Computed values

r2SCAN with spin–orbit coupling gives p-type carriers in monoclinic Au2HfTe3 in C2/m (remark: The undoped crystal's own electrons and holes change the coefficient by 10 μV/K or more up to 10¹⁹ per cm³ at 600 K and up to 10²⁰ at 900 K, and the second set's often at heavier doping and lower temperature too. Those values, of which some even have their sign reversed, hang on the gap, and on giving electrons and holes the same relaxation time. r2SCAN usually makes a gap too narrow. HSE06 gives these bands a gap of 0.71 eV) a thermopower at 600 K for a doping level of 1e+18 cm⁻³ of 23 uV/K.
HSE06 with spin–orbit coupling gives holes in Sr2OI2 in Ibam a thermopower at 600 K for a doping level of 1e+18 cm⁻³ of 643 uV/K, a thermopower at 600 K for a doping level of 1e+19 cm⁻³ of 446 uV/K, a thermopower at 600 K for a doping level of 1e+20 cm⁻³ of 261 uV/K and a thermopower at 600 K for a doping level of 1e+21 cm⁻³ of 115 uV/K.
HSE06 with spin–orbit coupling gives free carriers (electrons) in hexagonal zinc sulfide (ZnS) in P63mc a thermopower at 600 K for a doping level of 1e+18 cm⁻³ of -378 uV/K, a thermopower at 600 K for a doping level of 1e+19 cm⁻³ of -190 uV/K and a thermopower at 600 K for a doping level of 1e+20 cm⁻³ of -59 uV/K.
HSE06 with spin–orbit coupling predicts that p-type carriers in tetragonal HfGeTe in P4/nmm has a thermopower at 600 K for a doping level of 1e+18 cm⁻³ of -4 uV/K, a thermopower at 600 K for a doping level of 1e+19 cm⁻³ of -4 uV/K and a thermopower at 600 K for a doping level of 1e+20 cm⁻³ of -4 uV/K.
HSE06 with spin–orbit coupling predicts that free carriers (electrons) in orthorhombic AuTe2Cl in Cmcm has a thermopower at 600 K for a doping level of 1e+19 cm⁻³ of 6 uV/K.
HSE06 with spin–orbit coupling predicts that p-type carriers in orthorhombic BaSrGe in Pnma has a thermopower at 600 K for a doping level of 1e+21 cm⁻³ of 68 uV/K.
HSE06 with spin–orbit coupling predicts that p-type carriers in hexagonal Zn4InGaO7 in P63/mmc has a thermopower at 600 K for a doping level of 1e+18 cm⁻³ of 745 uV/K, a thermopower at 600 K for a doping level of 1e+19 cm⁻³ of 546 uV/K, a thermopower at 600 K for a doping level of 1e+20 cm⁻³ of 348 uV/K and a thermopower at 600 K for a doping level of 1e+21 cm⁻³ of 152 uV/K.
HSE06 with spin–orbit coupling gives electrons in Ba3Sc2O5F2 in I4/mmm a thermopower at 600 K for a doping level of 1e+18 cm⁻³ of -586 uV/K, a thermopower at 600 K for a doping level of 1e+19 cm⁻³ of -389 uV/K, a thermopower at 600 K for a doping level of 1e+20 cm⁻³ of -208 uV/K and a thermopower at 600 K for a doping level of 1e+21 cm⁻³ of -109 uV/K.
r2SCAN with spin–orbit coupling gives electrons in hexagonal GeSb2Te4 in R-3m (remark: The undoped crystal's own electrons and holes change the coefficient by 10 μV/K or more up to 10¹⁸ per cm³ at 300 K, up to 10¹⁹ at 600 K and up to 10²⁰ at 900 K, and the second set's often at heavier doping and lower temperature too. Those values, of which some even have their sign reversed, hang on the gap, and on giving electrons and holes the same relaxation time. r2SCAN usually makes a gap too narrow. HSE06 gives these bands a gap of 0.21 eV) a thermopower at 600 K for a doping level of 1e+18 cm⁻³ of 23 uV/K.
HSE06 with spin–orbit coupling predicts that electrons in CaO2 in I4/mmm has a thermopower at 600 K for a doping level of 1e+18 cm⁻³ of -622 uV/K, a thermopower at 600 K for a doping level of 1e+19 cm⁻³ of -426 uV/K, a thermopower at 600 K for a doping level of 1e+20 cm⁻³ of -250 uV/K and a thermopower at 600 K for a doping level of 1e+21 cm⁻³ of -142 uV/K.
r2SCAN with spin–orbit coupling predicts that p-type carriers in tetragonal MgHg4Se5 in I-4m2 (remark: The undoped crystal's own electrons and holes change the coefficient by 10 μV/K or more up to 10¹⁹ per cm³ at 300 K, up to 10²⁰ at 600 K and up to 10²⁰ at 900 K, and the second set's often at heavier doping and lower temperature too. Those values, of which some even have their sign reversed, hang on the gap, and on giving electrons and holes the same relaxation time. r2SCAN can close a real gap. HSE06 gives these bands a gap of 0.32 eV) has a thermopower at 600 K for a doping level of 1e+19 cm⁻³ of 6 uV/K.
HSE06 with spin–orbit coupling predicts that p-type carriers in trigonal MgZn4S5 in P3m1 has a thermopower at 600 K for a doping level of 1e+18 cm⁻³ of 628 uV/K, a thermopower at 600 K for a doping level of 1e+19 cm⁻³ of 431 uV/K, a thermopower at 600 K for a doping level of 1e+20 cm⁻³ of 244 uV/K and a thermopower at 600 K for a doping level of 1e+21 cm⁻³ of 102 uV/K.
r2SCAN with spin–orbit coupling predicts that p-type carriers in Ta3AlC2 MAX phase (remark: The undoped crystal's own electrons and holes change the coefficient by 10 μV/K or more up to 10²⁰ per cm³ at 300 K, up to 10²¹ at 600 K and up to 10²¹ at 900 K, and the second set's often at heavier doping and lower temperature too. Those values, of which some even have their sign reversed, hang on the overlap, and on giving electrons and holes the same relaxation time. r2SCAN can close a real gap. HSE06 gives these bands no gap) has a thermopower at 600 K for a doping level of 1e+20 cm⁻³ of 2 uV/K.
r2SCAN with spin–orbit coupling gives electrons in ZrGeTe in P4/nmm (remark: The undoped crystal's own electrons and holes change the coefficient by 10 μV/K or more up to 10²¹ per cm³ at 300 K, up to 10²¹ at 600 K and up to 10²¹ at 900 K, and the second set's often at heavier doping and lower temperature too. Those values, of which some even have their sign reversed, hang on the overlap, and on giving electrons and holes the same relaxation time. r2SCAN can close a real gap. HSE06 gives these bands no gap) a thermopower at 600 K for a doping level of 1e+18 cm⁻³ of -1 uV/K, a thermopower at 600 K for a doping level of 1e+19 cm⁻³ of -1 uV/K and a thermopower at 600 K for a doping level of 1e+20 cm⁻³ of -1 uV/K.
HSE06 with spin–orbit coupling predicts that holes in CuAlSeS in I212121 has a thermopower at 600 K for a doping level of 1e+18 cm⁻³ of 714 uV/K, a thermopower at 600 K for a doping level of 1e+19 cm⁻³ of 516 uV/K, a thermopower at 600 K for a doping level of 1e+20 cm⁻³ of 327 uV/K and a thermopower at 600 K for a doping level of 1e+21 cm⁻³ of 171 uV/K.
HSE06 with spin–orbit coupling gives free carriers (electrons) in tetragonal Y2Zr8O19 in P-4m2 a thermopower at 600 K for a doping level of 1e+18 cm⁻³ of -510 uV/K, a thermopower at 600 K for a doping level of 1e+19 cm⁻³ of -313 uV/K and a thermopower at 600 K for a doping level of 1e+20 cm⁻³ of -130 uV/K.